Computed values

We ran DFT (r2SCAN) on VNi₆Sn (P4/mmm) and found that its lowest optical phonon at the zone centre (negative if imaginary) is 122.1 cm⁻¹. We ran EAM (force field) on TaPt₈ (I4/mmm) (-1.6% uniaxial strain along [100]) and found that its lowest optical phonon at the zone centre (negative if imaginary) is 74.77 cm⁻¹. When Ga2AlAsSb2 (P3m1) (on the lattice of Ga2AlPSb2) is calculated with hybrid DFT (HSE06), the lowest optical phonon at the zone centre (negative if imaginary) is 45.74 cm⁻¹. When half-Heusler HfPtGe (F4̄3m) (at 15 GPa) is calculated with DFT (PBEsol), the lowest optical phonon at the zone centre (negative if imaginary) is 199.0 cm⁻¹, the mean lattice thermal conductivity at 300 K is 27.45 W/(m K) and the mean lattice thermal conductivity at 300 K with a single isotope of each element is 28.17 W/(m K).